Simulation summary

| compound | space group | case | theory | remark | result | experiment |
|---|---|---|---|---|---|---|
| InSc2YN4 | #25 | (010)-plane biaxial strain: +2%, cell clamped out of plane | HSE06 hybrid DFT | - | calculated band-gap energy 1.77 eV | - |
| CdRb2Cl2Br2 | #139 | - | PBE0 | - | calculated band-gap energy 4.78 eV | - |
| 4H-SiC | - | (0001)-plane biaxial strain: -3.6%, cell clamped out of plane | HSE06 hybrid DFT | - | calculated smallest direct gap 4.323 eV | unstrained SiC (cubic, F-43m): smallest direct gap 6.0 eV (300 K) |
| tetragonal perovskite HfSrO3 | - | (100)-plane biaxial strain: +4.5% | HSE06+BSE | - | refractive index at 589 nm including excitonic effects 2.141 | - |
| In5As3Sb2 | #160 | - | MS0 | doubtful: it includes the strain energy of another functional's geometry | E_f -0.18 eV atom⁻¹ | - |
| NbTaRb2O6 | #160 | - | GGA-PBEsol | - | Voigt–Reuss–Hill shear modulus 37.20 GPa; Hill-averaged Young's modulus 101.5 GPa; elastic tensor component C11 237.7 GPa; elastic tensor component C12 87.72 GPa; elastic tensor component C13 55.27 GPa | - |
| HfTeH2 | R3m | - | HISS+SOC | - | volume 13.7 Å³ per atom | - |
| GeSi2 | #164 | (0001)-plane biaxial strain: +3% | GFN1-xTB (tight binding) | - | volume 23.8 Å³ per atom | - |